DFT results

According to transition-state theory on ωB97M-V//r2SCAN+rVV10, the reaction O-W(NtBu)2(NMe2)* + H2O → O-W(NtBu)2(OH)* + HNMe2 (co-reactant's ligand exchange; following O-H* + W(NtBu)2(NMe2)2 → O-W(NtBu)2(NMe2)* + HNMe2; the grafted W is bonded to two O of the surface) on hydroxylated HfO2 (monoclinic) (-111), 2.3 terminal + 2.3 bridging OH/nm^2 (1.31 nm² cell) (remark: r2SCAN+rVV10 missed its lab check on barriers; a higher saddle may lie on the way; the barrier may be largely the molecule's release from another site) has a log10 of the rate of crossing the barrier in s⁻¹ (from the gas at 1 Torr, per free site, 300 °C) of -4.9, a log10 of the rate of crossing the barrier in s⁻¹ (from the gas at 1 Torr, per free site, 400 °C) of -3.7, a log10 of the rate constant of crossing the barrier in s⁻¹ (from the adsorbed state, 100 °C) of -14.8, a log10 of the rate constant of crossing the barrier in s⁻¹ (from the adsorbed state, 200 °C) of -8.7, a log10 of the rate constant of crossing the barrier in s⁻¹ (from the adsorbed state, 300 °C) of -4.7 and a log10 of the rate constant of crossing the barrier in s⁻¹ (from the adsorbed state, 400 °C) of -1.9.